DFT results

When near-interface N_O in an a-HfO2/a-In3GaZn2O8 stack (at a depth of 6.4 Å in amorphous In3GaZn2O8 from interface 1, with 1 Ga, 2 In and 1 Zn nearest neighbors) is calculated with HSE06 (remark: one site in one model; the glass itself may hold the carrier; includes a wider rearrangement of the stack; this method missed its lab check), the ε(+2/-1) − E_VBM, a-In3GaZn2O8 is 1.87 eV, the depth of the (+2/-1) defect level below the conduction band edge of amorphous In3GaZn2O8 is 0.39 eV, the ε(+2/-1) − E_VBM, a-HfO2 is 2.03 eV and the depth of the (+2/-1) defect level below the conduction band edge of amorphous HfO2 is 3.53 eV.
We ran TASK on V_O–S complex near the a-Al2O3/a-In3GaZn2O8 interface (distance from interface 1 into the amorphous Al2O3: 0.4 Å) (remark: one site in one model; a metastable level in HSE06; the passivant doesn't stay bonded at the defect; its depth differs with its charge; the same calculation in HSE06 missed its lab check) and found that its ε(+4/+3) − E_VBM, a-In3GaZn2O8 is 1.44 eV.